First-principles data

At the r2SCAN level, an O atom (bonded to 2 In and 1 Ga; 2.60 Å from the defect) at an O vacancy (charge +2; the missing O was bonded to 2 In and 1 Ga; nearest metals Ga at 2.0 Å, In at 2.1 Å, In at 2.5 Å, In at 3.0 Å and In at 3.2 Å) in amorphous In-Ga-O with In:Ga = 1:2 (remark: not checked against measurements; a learned potential made the glass; without the cell's charged background, about 0.2 eV higher per unit of positive charge; with the core hole its sign may differ) shows an O 1s binding energy shift without final-state effects, relative to the O average in the defect-free film of 0.39 eV and an O 1s binding energy shift in the initial-state approximation, relative to the same atom without the defect of 0.48 eV. At the RPBE level, Co at the (114)[1-10] Σ9 STGB of fcc Ir (0.8 solute atoms per nm²) (remark: the same calculation in r2SCAN missed its lab check; a lower structure may exist) shows a lowest segregation energy E_seg,min with respect to the most stable solute site in bulk Ir (negative if bound) of -0.26 eV. At the r2SCAN level, a Zn atom (bonded to 4 O; 3.62 Å from the defect) at an O vacancy (charge +2; the missing O was bonded to 2 Ga and 1 Zn; nearest metals Zn at 2.6 Å, Ga at 2.9 Å, Ga at 3.0 Å, Zn at 3.1 Å and Zn at 3.2 Å) in amorphous multicomponent oxide with In, Ga and Zn cations in a mole ratio of 1:1:2 (remark: not checked against measurements; a learned potential made the glass; includes a lasting rearrangement of the glass; without the cell's charged background, about 0.2 eV higher per unit of positive charge; with the core hole its sign may differ) shows a Zn 1s binding energy shift without final-state effects, relative to the Zn average in the defect-free film of 0.20 eV and a Zn 1s binding energy shift in the initial-state approximation, relative to the same atom without the defect of 0.41 eV. According to DD-r²SCAN, Ge on Si's site next to interstitial H in β-Si3N4 (P63/m) (net spin 1 μB at charge -2 and 0 μB at charge -3, in a metastable form at charge -2) (remark: it has rearranged away from the named sites; one charge is never the lowest (negative U); the pair isn't bound at some charges) has a mass-weighted displacement ΔQ between charge states -2 and -3 of 3.55 amu^½ Å and a largest shift in atomic position between the relaxed -2 and -3 charge states of 0.53 Å.